{"compound": "lutetium aluminum garnet", "space_group": "Ia3̄d", "system": "Alᵢ defect", "method": "the study of a defect (r²SCAN, against HSE06's band edges)", "ΔEf of the defect at midgap under optimal growth conditions for its formation [eV]": 1.60, "interstitial formation energy at mid-gap (elemental reference) [eV]": 1.57, "defect formation energy E_f (most stable site, EF at mid-gap, growth conditions favoring the defect) [eV]": 1.60}
{"compound": "Bi₃Al₅O₁₂", "space_group": "Ia3̄d", "system": "Na(Bi) defect", "method": "the study of a defect (r²SCAN, against HSE06's band edges)", "ΔEf of the defect at midgap under optimal growth conditions for its formation [eV]": -1.31, "defect formation energy E_f (most stable site, EF at mid-gap, growth conditions favoring the defect) [eV]": -1.31}
{"compound": "tungstic oxide", "space_group": "Pbcm", "system": "N(O) defect", "method": "the study of a defect (r²SCAN, against HSE06's band edges)", "ΔEf of the defect at midgap under optimal growth conditions for its formation [eV]": 3.18}
{"compound": "InGa₂As₃", "space_group": "Cc", "system": "Sr(In) defect", "method": "the study of a defect (r²SCAN+rVV10, against HSE06's band edges)", "ΔEf of the defect at midgap under optimal growth conditions for its formation [eV]": 2.48, "defect formation energy E_f (most stable site, EF at mid-gap, growth conditions favoring the defect) [eV]": 2.48}